Computed values

Calculations on an O atom (neighbours Ga at 1.84 Å (which has 4 O), Ga at 1.85 Å (4 O), In at 2.17 Å (3 O); 2.86 Å from the defect) at an O vacancy holding one H (charge 0; as H on metal; the missing O was bonded to 4 In; nearest metals In at 2.2 Å, In at 2.3 Å, In at 2.6 Å, In at 2.7 Å and Ga at 3.6 Å) in low-density non-crystalline InGaZnO4 (mass density 5.53 g/cm³) with LAK on r2SCAN geometries (remark: not checked against measurements; a learned potential made the glass; this form is never the stable one in HSE06) yield a ¹⁷O isotropic hyperfine coupling constant of -110 MHz, a smallest-magnitude principal value of the ¹⁷O hyperfine tensor of -99.0 MHz, an intermediate-magnitude principal value of the ¹⁷O hyperfine tensor of -99.0 MHz and a ¹⁷O hyperfine coupling A_zz (largest-magnitude principal value) of -132 MHz.
Calculations on an O atom (neighbours Zn at 1.93 Å (which has 4 O), Zn at 1.96 Å (3 O), Zn at 2.03 Å (4 O), Zn at 2.05 Å (4 O); 3.23 Å from the defect) at an O vacancy holding one H (charge 0; as H on metal; the missing O was bonded to 4 Zn; nearest metals Zn at 1.9 Å, Zn at 1.9 Å, Zn at 2.2 Å, Zn at 2.7 Å and Zn at 2.9 Å) in amorphous Ga-Zn-O with Ga:Zn = 1:5 with r2SCAN (remark: not checked against measurements; a learned potential made the glass; it may ionize in a larger cell; this form is never the stable one in HSE06) yield a ¹⁷O isotropic hyperfine coupling constant of -47.9 MHz, a smallest-magnitude principal value of the ¹⁷O hyperfine tensor of -40.4 MHz, an intermediate-magnitude principal value of the ¹⁷O hyperfine tensor of -40.5 MHz and a ¹⁷O hyperfine coupling A_zz (largest-magnitude principal value) of -62.8 MHz.